Calculated properties

Compound, Space group, Functional, Modulus of rigidity (G) [GPa], Modulus of elasticity [GPa]
2H-CuAlO2, P63/mmc, r²SCAN+rVV10, 89, 231
CuPt2AuO6, Cmmm, r²SCAN+U, 46, 127
ZnBe₃Te₄, I-43m, DFT (r2SCAN), 37, 91
iridium monoboride, F-43m, DFT (r2SCAN), 43, 122